When electrons in Ag2SiTe3 (space group Cmc21) is calculated with HSE06 + SOC, the thermoelectric power (TEP) at 300 K with doping of 1e+18 per cubic centimetre is -377 μV K⁻¹, the thermoelectric power (TEP) at 300 K with doping of 1e+19 per cubic centimetre is -230 μV K⁻¹, the thermoelectric power (TEP) at 300 K with doping of 1e+20 per cubic centimetre is -138 μV K⁻¹ and the thermoelectric power (TEP) at 300 K with doping of 1e+21 per cubic centimetre is -44 μV K⁻¹.
We ran r2SCAN + SOC on electrons in Bi(SO3)F (space group P21/m) and found that its thermoelectric power (TEP) at 300 K with doping of 1e+18 per cubic centimetre is -587 μV K⁻¹, its thermoelectric power (TEP) at 300 K with doping of 1e+19 per cubic centimetre is -389 μV K⁻¹, its thermoelectric power (TEP) at 300 K with doping of 1e+20 per cubic centimetre is -196 μV K⁻¹ and its thermoelectric power (TEP) at 300 K with doping of 1e+21 per cubic centimetre is -65 μV K⁻¹.